DFT results

* strontium molybdenum oxide Sr2MoO4 (space group Fmmm): PBEsol+DMFT largest paramagnetic-state d-shell local moment at long times 0.869 μ_B, max. instantaneous d moment 1.854 μ_B, mass enhancement factor 2.048
* lanthanum manganese ruthenium phosphide LaMnRuP2 (space group I-4m2), (100) facet, 10.0 Å film: PBEsol+DMFT largest paramagnetic-state d-shell local moment at long times 2.501 μ_B, max. instantaneous d moment 2.892 μ_B
* MoVS3Te (space group P3m1): PBEsol+DMFT largest paramagnetic-state d-shell local moment at long times 0.720 μ_B, max. instantaneous d moment 1.952 μ_B
* L10 NiPt (space group P4/mmm), Li dopant on a Pt site (Li_Pt), 1 in 16: PBEsol+DMFT largest paramagnetic-state d-shell local moment at long times 0.336 μ_B, max. instantaneous d moment 1.067 μ_B
* Fe3ZnAl4 intermetallic (space group P4/mmm), Hg dopant on a Zn site (Hg_Zn), 1 in 4: PBEsol+DMFT largest paramagnetic-state d-shell local moment at long times 1.306 μ_B, max. instantaneous d moment 2.011 μ_B
* iron silicide FeSi2 (space group P4/mmm), Ni dopant on a Si site (Ni_Si), 1 in 16: PBEsol+DMFT largest paramagnetic-state d-shell local moment at long times 0.132 μ_B, max. instantaneous d moment 1.575 μ_B
* magnesium nickel phosphide MgNiP (space group P4/nmm), (100) facet, 5.6 Å film: PBEsol+DMFT largest paramagnetic-state d-shell local moment at long times 0.099 μ_B, max. instantaneous d moment 0.963 μ_B, mass enhancement factor 1.237
* Ni3PtS4 (space group Fmmm): PBEsol+DMFT largest paramagnetic-state d-shell local moment at long times 0.329 μ_B, max. instantaneous d moment 1.044 μ_B, mass enhancement factor 1.596
* VIrCoGa (space group F-43m), neutral V vacancy, 32-atom cell: PBEsol+DMFT largest paramagnetic-state d-shell local moment at long times 1.145 μ_B, max. instantaneous d moment 1.804 μ_B
* Cu2FeSnS4 (space group I-42m), (100) surface, 13.5 Å film: PBEsol+DMFT (remark: not the ground state) largest paramagnetic-state d-shell local moment at long times 3.041 μ_B, max. instantaneous d moment 3.150 μ_B
* palladium selenide PdSe (space group P4_2/mmc), (101) facet, 6.3 Å film: PBEsol+DMFT largest paramagnetic-state d-shell local moment at long times 0.026 μ_B, max. instantaneous d moment 0.861 μ_B
* HfCo5 intermetallic (space group F-43m): PBEsol+DMFT largest paramagnetic-state d-shell local moment at long times 1.464 μ_B, max. instantaneous d moment 1.803 μ_B